Computed values

Sn4SSeTe2 [P2/m], neutral S-on-Se antisite, under -1.5% of biaxial strain in the (001) plane (on the ordered crystal's own axes), 32-atom cell by PBE -> average nearest-neighbor outward relaxation at the defect site -0.061 angstrom, max. displacement of host atoms 0.078 angstrom
TaMoS2Te2 [P-6m2], neutral Te-on-Ta antisite, 24-atom cell by PBE+D3(BJ) -> average nearest-neighbor outward relaxation at the defect site 0.149 angstrom, max. displacement of host atoms 0.152 angstrom
GeSb₂S₂Te₂ [R3m, no. 160], neutral S-site vacancy (6-fold site), 28-site supercell by rVV10 -> average nearest-neighbor outward relaxation at the defect site -0.072 angstrom, max. displacement of host atoms 0.291 angstrom
HfZrN₂ [P6̄m2, no. 187], neutral N-site vacancy, 36-site supercell by PBE -> average nearest-neighbor outward relaxation at the defect site 0.034 angstrom, max. displacement of host atoms 0.090 angstrom
omeiite (OsAs₂) [Pnnm, no. 58], neutral As-site vacancy, 24-site supercell by r2SCAN -> average nearest-neighbor outward relaxation at the defect site 0.168 angstrom, max. displacement of host atoms 0.277 angstrom
LiSbSn₂O₆ [R3, no. 146], neutral Sn-site vacancy (site 2 of 2), 30-site supercell by PBE -> average nearest-neighbor outward relaxation at the defect site 0.305 angstrom, max. displacement of host atoms 0.904 angstrom
InAlN2 [P3m1], neutral Al-on-In antisite, 36-atom cell by r2SCAN -> average nearest-neighbor outward relaxation at the defect site -0.202 angstrom, max. displacement of host atoms 0.221 angstrom
Mg6S2Se3Te [P3m1], neutral Mg vacancy (next to 3 Se and 1 Te), 48-atom cell by r2SCAN -> average nearest-neighbor outward relaxation at the defect site -0.071 angstrom, max. displacement of host atoms 0.278 angstrom